Crystal & Case & Theory & Remark & Result \\
\hline
gaseous Sn(nBu)Cl3 & name: butyltrichlorotin & ωB97M-V//ωB97X-D3(BJ) & - & change in the cation's energy on relaxing from the neutral's geometry -0.78 eV; change in the anion's energy on relaxing from the neutral's geometry -1.50 eV \\
unsupported (001) nanosheet comprising 6 cationic layers of orthorhombic Pca21-ZrO$_{2}$ & c is the polar axis, 1 O per 27 Å² exchanged for F on each surface (2 F per O), faces assigned from the as-cleaved polarization & r2SCAN on r2SCAN+rVV10 geometries & not checked against measurements & energy of the crystal that it was cut from relative to the bulk monoclinic (P21/c) phase 50.0 meV per cation \\